formula  symmetry  case  method  remark  result
Au4AgCu2Sn5  P3m1  -  DFT (LDA)  -  DOS near E_F (about ±0.4 eV) 0.383 states/eV per atom
InMnVF6  P312  -  DFT-PBEsol  without LO-TO splitting  ω_max(Γ) 472 1/cm
ordered Cs0.5K1.5In3  I4mm  -  LDA+SOC  -  E_form -0.19 eV per atom
CaRuFeP2  I-4m2  neutral Ru-on-P antisite (Ru_{P}), 25-atom simulation cell  DFT-PBEsol  -  mean radial displacement of the defect's first coordination shell (positive outward) 0.035 Å; greatest distance moved by any host atom 0.046 Å
Pb4SnS5  I4/m  (100) surface, 18.6 Å film  DFT (LDA)  doubtful: it includes the strain energy of another functional's geometry  surface energy per unit area 0.44 J/m2
W2SeTe3  P-6m2  neutral Se vacancy, 48-atom cell  DFT-HSE06  -  calculated largest eigenvalue gap in the neighborhood of the Fermi level 0.270 eV; calculated energy of the lowest unoccupied state relative to the highest occupied state 0.270 eV
Sr2CaO3  P-3m1  (10-10) face, film 6.1 angstroms in thickness  DFT-PBEsol  -  VBM depth below vacuum 3.33 eV
Ag2Al2Se3Te  C2  Co substituting for Al, 25% Co  DFT-PBEsol  -  calculated energy of the lowest unoccupied state relative to the highest occupied state 0.000 eV
Hf5Ga2N3  R-3m  neutral Hf vacancy (site 1 of 3), 40-atom cell  DFT-r2SCAN  -  DOS near E_F (about ±0.4 eV) 0.342 states/eV per atom
BaAg2SiS2Te2  C2  (100) surface, 7.1 Å film  DFT-PBEsol  -  calculated minimum vertical band gap 1.808 eV
ZrRu17  C2/m  middle impurity pair  optB88-vdW  doubtful: it includes the strain energy of another functional's geometry  binding energy E_b of the defect pair (negative for attraction) -0.153 eV
CsSnS3  -  thin (110)-oriented layer, thickness ≈ 7 Å, O substituted for the outermost S  HISS  -  calculated minimum vertical band gap 3.629 eV
Zr8N2O3  C2/m  (110) face, film 5.5 angstroms in thickness  HSE03  -  DOS near E_F (about ±0.2 eV) 0.650 states/eV per atom
Ge3Sb2SeTe5  P1  Sn at the Ge position (Sn_{Ge}) (site 2 of 3), 1/9 substitution  r²SCAN+rVV10  -  substitutional energy -0.43 eV
CaNi4O8  R-3m  -  DFT-PBEsol  -  a-axis lattice constant 5.653 Å; unit-cell parameter c 16.48 Å
ordered CdSnP0.5As1.5  C2  Zn at the Cd position (Zn_{Cd}), 1/8 substitution  DFT-PBEsol  -  calculated energy of the lowest unoccupied state relative to the highest occupied state 0.000 eV
NaCu4SeS3  P3m1  -  AM05  doubtful: it includes the strain energy of another functional's geometry  enthalpy of mixing ΔH_mix from the P-3m1 end members NaCu4S4 and NaCu4Se4 -5.625 meV/atom
Ta2Nb2CN3  P-3m1  O at the N position (O_{N}) (next to 6 Ta), 16.7% O-doped  DFT-r2SCAN  -  a-axis lattice constant 3.045 Å; unit-cell parameter c 11.02 Å; mean distance between the dopant and its 6 nearest neighbours 2.328 Å; atomic volume change ΔΩ/Ω_0 0.206 %
CaRuIrSi2  I-4m2  (100) face, film 4.1 angstroms in thickness  HSE12s  -  calculated bandgap 0.00 eV
ZrNi2Sn  Fm-3m  (110) surface, 8.8 Å film  DFT-r2SCAN  -  mean nearest-neighbour distance 2.603 Å; vertical distance between the film's topmost and bottommost nuclei 6.950 Å; shortest nearest-neighbor distance 2.581 Å
FeCuAl  P4/nmm  (100) face, film 5.8 angstroms in thickness  DFT-r2SCAN  -  calculated bandgap 0.00 eV
In3Ga2Al2As7  P1  -  vdW-DF3-opt2  -  calculated largest eigenvalue gap in the neighborhood of the Fermi level 0.217 eV; calculated energy of the lowest unoccupied state relative to the highest occupied state 0.217 eV
ordered Cd0.5Zn0.5Te  Pmc21  (110) face, film 11.5 angstroms in thickness  HSE12  doubtful: it includes the strain energy of another functional's geometry  surface energy per unit area 0.22 J/m2
ordered Sc0.2In0.8N  Cm  Sn at the In position (Sn_{In}) (site 4 of 4), 1/12 substitution  r²SCAN+D3(BJ)  -  substitutional energy 0.44 eV
MgFeRhPt  F-43m  Ni substituting for Rh, 1 in 8  DFT-PBEsol  -  substitutional energy 0.53 eV
Co2AsO4Cl  P21/m  -  DFT-r2SCAN  -  a-axis lattice constant 4.946 Å; b-axis length 6.637 Å; unit-cell parameter c 6.781 Å
InAlO3  R3c  (11-20) face, film 5.1 angstroms in thickness  HISS  doubtful: it includes the strain energy of another functional's geometry  surface energy per unit area 1.43 J/m2
ordered Cd0.8Hg0.2S0.2Te0.8  R3m  Br at the S position (Br_{S}), 1/4 substitution  r²SCAN+rVV10  -  substitutional energy 0.31 eV
MgMnPd6  I4mm  (100) surface, 9.7 Å film  v2-sregTM  -  DOS near E_F (about ±0.2 eV) 0.855 states/eV per atom; spin polarization near E_F -2.65 %; largest local spin magnetic moment μ_spin 4.094 μB
CaC6  R-3m  (10-10) surface, 6.2 Å film  DFT-PBEsol  -  workfunction 3.29 eV
Mg2Pt6B  Fm-3m  neutral B monovacancy (V_{B}), 36-atom cell, chemical potentials of the pure elements  DFT-HSE06  doubtful: it includes the strain energy of another functional's geometry  energy of formation 2.35 eV
ordered In0.75Ga0.25P0.5Sb0.5  Pm  Cd at the In position (Cd_{In}) (site 1 of 3), 1/12 substitution  HISS  -  DOS near E_F (about ±0.4 eV) 0.109 states/eV per atom